Crystal & Space group & Case & Functional & min. optical phonon freq. at Γ (imag. as negative) [cm⁻¹] & Electron-phonon interaction constant lambda & Electron mean free path at 300 K [nm] & lab value \\
\hline
AlB2-type MgB2 & P6/mmm & -1.6% biaxial strain in the (11-20) plane & PBEsol & 354.8 & 0.560 & 21.58 & unstrained MgB2 (P6/mmm): electron–phonon coupling constant = 0.9 (by McMillan's formula, from measured Tc and average phonon energy, mu* = 0.1 assumed) \\